DFT results

formula; symmetry; system; functional; remark; E_form [eV]
Fr2KAgF6; Fm-3m; neutral fluorine-site vacancy, 30-atom cell, from the pure elements; HSE06; doubtful: it includes the strain energy of another functional's geometry; -0.96
ScIrCoB2; I-4m2; neutral boron-site vacancy, 25-atom cell, from the pure elements; OFR2; doubtful: it includes the strain energy of another functional's geometry; 2.51
Sr8AuAs5; I-4; neutral Sr vacancy (site 2 of 2), 28-atom cell, from the pure elements; PBEsol; -; 3.22
CaScPt2Al; I-4m2; neutral aluminum on the scandium site, 25-atom cell, from the pure elements; HSE06; doubtful: it includes the strain energy of another functional's geometry; 0.15
Cs2LuAgCl6; Fm-3m; neutral silver on the cesium site, 40-atom cell, from the pure elements; optB88-vdW; doubtful: it includes the strain energy of another functional's geometry; 5.08
Nb4InC2O; P-6m2; neutral niobium-site vacancy (6-fold site), 32-atom cell, from the pure elements; TM; doubtful: it includes the strain energy of another functional's geometry; 1.32
MnAu2Al; P4/mmm; neutral Au vacancy, 32-atom cell, from the pure elements; PBEsol; not the ground state; 1.05
Ba2MgAg3Zn4; P-4m2; neutral silver interstitial, 30-atom cell, from the pure elements; PBEsol; -; 0.61